Simulation summary

- osmium (Os) (#194), H at a vacancy trap site: RPBE on rescaled r2SCAN geometries (remark: not checked against measurements) log10 of the vacancies per host atom needed to trap half of the H (100 °C) -12.3, log10 of the vacancies per host atom needed to trap half of the H (400 °C) -7.0, log10 of the vacancies per host atom needed to trap half of the H (800 °C) -4.5
- MgAg2Cd (Fm-3m): DFT-r2SCAN (remark: not checked against measurements) ballistic conductance per area (across the (001) plane) 0.799 ×10¹⁵ S/m², ballistic conductance per area (across the (110) plane) 0.783 ×10¹⁵ S/m², ballistic conductance per area (across the (111) plane) 0.822 ×10¹⁵ S/m², ballistic conductance per area (mean over all planes) 0.800 ×10¹⁵ S/m²